Simulation summary

| Compound | Space group | Case | Functional | Remark | Result |
|---|---|---|---|---|---|
| RuCu2Ag | F-43m | - | DFT (r2SCAN) | - | DOS within ~0.2 eV of EF 0.782 states/eV per atom; average vF 2.787 10⁵ m/s; spin polarization near EF -63.82 %; maximum spin magnetic moment on a single atom 1.674 μB |
| NbHfY2Si2 | P-4m2, No. 115 | - | optB88-vdW | - | DOS within ~0.2 eV of EF 0.883 states/eV per atom |
| Ti3In | Pm-3m | - | vdW-DF3-opt1 | - | DOS within ~0.2 eV of EF 1.043 states/eV per atom |
| GaZr2N | R-3m, No. 166 | - | OFR2 | - | DOS within ~0.2 eV of EF 0.383 states/eV per atom; average vF 4.602 10⁵ m/s |
| Mo4C3 | Cmmm | - | hybrid DFT (HSE06) | - | DOS within ~0.2 eV of EF 0.324 states/eV per atom |
| Ti2Ir2NiCuAl2 | P-4m2 | - | DFT (r2SCAN) | - | DOS within ~0.2 eV of EF 0.716 states/eV per atom |
| NbMo2HfN4 | Pmm2, No. 25 | - | OFR2 | doubtful: the average over energy may be far from the value at the Fermi level itself, and can even change the other way | DOS within ~0.2 eV of EF 0.305 states/eV per atom |
| Sc2Te | I4/mmm, No. 139 | - | hybrid DFT (HSE06) | - | DOS within ~0.2 eV of EF 0.746 states/eV per atom; Voigt–Reuss–Hill shear modulus 35.70 GPa; VRH-averaged elastic modulus E 92.77 GPa; C11 111.8 GPa; C12 68.54 GPa; C13 49.30 GPa |
| Cu2PdCoN | P4/mmm, No. 123 | -4.5% biaxial strain in (001), no Poisson relaxation | r²SCAN+SOC | doubtful | DOS within ~0.2 eV of EF 0.593 states/eV per atom |
| Al3RuWTi | Amm2, No. 38 | - | GAM | - | DOS within ~0.2 eV of EF 0.540 states/eV per atom |
| ZnCu6Ni | P4/mmm, No. 123 | - | DFT (r2SCAN) | - | DOS within ~0.2 eV of EF 0.336 states/eV per atom |
| Fe3Sn2Pb | P-6m2 | - | BEEF-vdW | - | DOS within ~0.2 eV of EF 0.675 states/eV per atom; spin polarization near EF -14.03 %; maximum spin magnetic moment on a single atom 2.366 μB |
| CuRhTe4 | P2/m, No. 10 | -0.8% strain applied along the [100] axis | MS-B86bl | - | DOS within ~0.2 eV of EF 0.338 states/eV per atom |
| PtTi3Hf2 | R-3m, No. 166 | - | HSEsol | - | DOS within ~0.2 eV of EF 0.922 states/eV per atom |
| AlNi2La2 | Immm, No. 71 | - | HISS | - | DOS within ~0.2 eV of EF 0.510 states/eV per atom |
| SnMoW | I4/mmm, No. 139 | - | DFT (r2SCAN) | - | DOS within ~0.2 eV of EF 0.296 states/eV per atom |
| MoVNb2 | F-43m, No. 216 | - | DFT (r2SCAN) | - | DOS within ~0.2 eV of EF 1.173 states/eV per atom; average vF 4.982 10⁵ m/s |
| Ba2LiAuAs2 | P-6m2 | +1% biaxial strain in the (10-10) plane | r²SCAN+rVV10 | - | DOS within ~0.2 eV of EF 0.022 states/eV per atom; E_strain 1.659 meV per atom; mean in-plane normal stress in the tension-positive convention 0.966 GPa |
| γ-CuTi-type AgTi | - | - | DFT-PBEsol | - | DOS within ~0.2 eV of EF 0.464 states/eV per atom |
| TiAgCu4 | F-43m | +3% shear strain between [001] and [110] | DFT-PBEsol | - | DOS within ~0.2 eV of EF 0.688 states/eV per atom; E_strain 2.951 meV per atom; shearing stress (τ) 2.405 GPa |
| Al3Ru | Pm-3n, No. 223 | - | SOGGA11 | - | DOS within ~0.2 eV of EF 0.363 states/eV per atom |
| Ru5Ge | P2/m | - | r²SCAN+SOC | - | DOS within ~0.2 eV of EF 1.037 states/eV per atom |
| YPt4CuGa2 | P4/mmm | on the lattice of YRh4CuGa2 | AM05 | - | DOS within ~0.2 eV of EF 0.542 states/eV per atom |
| Cd2Au2YMg | P-3m1, No. 164 | (0001) in-plane biaxial strain of +1.5% | AM05 | - | DOS within ~0.2 eV of EF 0.500 states/eV per atom; E_strain 5.715 meV per atom; mean in-plane normal stress in the tension-positive convention 2.894 GPa |